Simulation summary

LiNbO3-type FeScO₃ / GGA-PBEsol / shear modulus G: 71 GPa / Young's modulus: 189 GPa
vacancy-ordered double perovskite cesium hexaiodostannate(IV) / r²SCAN+rVV10 / shear modulus G: 7 GPa / Young's modulus: 19 GPa
arsenic(III) oxide (As₄O₆) in Cmcm / r²SCAN+rVV10 / shear modulus G: 5 GPa / Young's modulus: 11 GPa [expt.: As4O6 (amorphous): shear modulus = 4.5 GPa, Young's modulus = 11.9 GPa]
YMoO3 in Pnma / r²SCAN+U / shear modulus G: 71 GPa / Young's modulus: 190 GPa
NaScZr₂N₄ in R-3m / GGA-PBEsol / shear modulus G: 97 GPa / Young's modulus: 239 GPa
RbGa₃O₅ in Pbcm / r²SCAN / shear modulus G: 72 GPa / Young's modulus: 185 GPa
BaSrZnTeO₆ in F-43m / r²SCAN+rVV10 / shear modulus G: 73 GPa / Young's modulus: 187 GPa
Ni3CoO6 in P-1 / r²SCAN / shear modulus G: 100 GPa / Young's modulus: 262 GPa
La3RhTe3 in I4132 / r²SCAN+rVV10 / shear modulus G: 16 GPa / Young's modulus: 43 GPa
TaRh6In5 in Cmmm / GGA-PBEsol / shear modulus G: 68 GPa / Young's modulus: 181 GPa
IrPd₆Pt₁₈Cu₇ in R32 / r²SCAN / shear modulus G: 73 GPa / Young's modulus: 198 GPa
sillenite-type Bi₁₂GeO₂₀ / r²SCAN / shear modulus G: 33 GPa / Young's modulus: 84 GPa [expt.: shear modulus = 34.95 GPa (cubic, single crystal, 295 K, Hill average of single-crystal constants, adiabatic, resonance), Young's modulus = 82 GPa]